{"compound": "wurtzite AlN", "space_group": "P63mc", "system": "yttrium substituting for aluminum paired with hafnium substituting for aluminum, charge 0, spin 1/2, about C1 symmetry, nucleus: Al with 4 N at 1.86 to 1.90 Å, 3.14 Å from the atom with the most spin", "method": "DD-PBE0 on HSE06 geometries", "remark": "the isotropic part lacks core polarization", "²⁷Al Fermi contact coupling A_iso [MHz]": 15.0, "²⁷Al dipolar hyperfine coupling b (A_∥ = a_iso + 2b) [MHz]": 0.85}